Compound  Symmetry  Method  Result
OsBi₃O₇  No. 4  r2SCAN  distance to the convex hull 16 meV atom⁻¹; E_coh 4.42 eV atom⁻¹; density 9.70 g/cm3; formation enthalpy with spin-orbit coupling -1.119 eV atom⁻¹
CrCo₂KCl₈  No. 148  HSE06  computed direct band gap 3.02 eV